Computed values

* InSe, doped with 10^16.2 cm⁻³ Zn, grown at 370 °C with anion share 1: our DFT code (r²SCAN) (remark: an upper limit) log10 of the compensating charge per cm³ 12
* LaGaBr4Cl2 (P2, No. 3): hybrid DFT (HSE06) calculated band gap 4.6 eV
* ZnTe, doped with 10^17.5 cm⁻³ As, grown at 450 °C with anion share 0.3: VASP (PBEsol with hybrid band edges) (remark: in holes, at the solubility limit) log10 of the doping limit per cm³ 17.67
* CuFe2S6 (P2_1/c, No. 14): r²SCAN+rVV10 (remark: the magnetic order is undecided) largest atomic moment 0.13 μB, magnetisation 0.04 T, size of the spin polarisation at Fermi level 22 %, lead of parallel spins over the best other order 3 meV per magnetic atom
* VTcO6 (C2, No. 5): r²SCAN+rVV10 volume 12 Å³/atom
* ZnSiSb2 (I-42d): DFT (r2SCAN) electronic permittivity by r2SCAN 14.39
* YNi2As2 (P4/nmm, No. 129): DFT (r2SCAN) volume 16 Å³/atom
* MoSe2: monolayer MoSe2 with 1 C, 1 O and 1 H added, and 1 Se removed, structure 3e0b6e: our DFT code (PBEsol) energy from the start 0.67 eV
* CaAlGeH (P3m1, No. 156), (01-11) surface plane: r²SCAN+rVV10 (remark: may be polar) surface energy 1.2 J/m2
* Sr3Pd2As2 (C2/m, No. 12), (100) surface plane: DFT (r2SCAN) surface energy 0.6 J/m2
* Al2TeO6 (Fddd, No. 70): hybrid DFT (HSE06) calculated band gap 4.6 eV
* BaRh2Ge2 (I4/mmm, No. 139): DFT (r2SCAN) calculated band gap 0.0 eV
* Cs2ICl (R-3m, No. 166): hybrid DFT (HSE06) calculated band gap 5.4 eV
* Ir3Te2Se6 (R-3): DFT (PBEsol) magnetic moment 0.0 μB/atom
* aluminum-doped Ge–50% Si alloy grown at 750 °C with a dopant concentration of 10^17.9 cm⁻³: VASP (PBEsol with hybrid band edges) (remark: an upper limit) log10 of the compensating charge per cm³ 12
* YOAt (R-3m, No. 166): HSE06+D3 calculated band gap 2.3 eV
* YNb9 (P4/nmm, No. 129), (001) surface plane: DFT (PBE) surface energy 0.7 J/m2
* Ba4Al2Hf2O11 (Cm, No. 8): DFT (r2SCAN) density 6.64 g/cm³, energy above competing phases 35 meV/atom, cohesive energy 6.54 eV/atom
* 1T'''-MoS2 (P31m): r²SCAN+rVV10 calculated band gap 0.5 eV
* Cs3(HF2)2I (Amm2, No. 38), NSP calculation: r²SCAN+rVV10 formation energy -2.3 eV/atom
* GaSb:Zn ([Zn] = 10^19.95 cm⁻³, growth temperature 700 °C, anion share 0.9): VASP (PBEsol with hybrid band edges) (remark: in holes, at the solubility limit) log10 of the doping limit per cm³ 20.46
* solid solution of 10 mol% AlSb in GaSb, Cd-doped at a level of 10^19 cm⁻³, after growth at 525 °C with anion share 0.45: our DFT code (r²SCAN) (remark: in holes, at the solubility limit) log10 of the doping limit per cm³ 20.01
* Rh2Si (Pnma, No. 62): DFT (r2SCAN) volume 13 Å³/atom
* Sc2Co3Si5 (C2/c): DFT (r2SCAN) formation energy -0.7 eV/atom